Calculated properties

gaseous CH2=NH⁺, doublet, cation of: methanimine / ωB97X-D3(BJ) / Hirshfeld charge of the CH$_2$ group 0.59 e / Hirshfeld charge of the NH group 0.41 e / unpaired spin population on the CH$_2$ group from Hirshfeld analysis 0.19 / unpaired spin population on the NH group from Hirshfeld analysis 0.81